DFT results

Compound & Space group & Theory & Remark & Mixing enthalpy with respect to Ibam GeSe₂ and Ibam GeS₂ [meV/atom] \\
\hline
monoclinic ordered GeSe₁.₅S₀.₅ & Cm, monoclinic & r²SCAN+D3(BJ) & doubtful: it includes the strain energy of another functional's geometry & 2.319 \\